Computed values

* MgPd3P in P21/m, (010) surface, 5.9 Å film: SOGGA calculated VBM–CBM gap 0.00 eV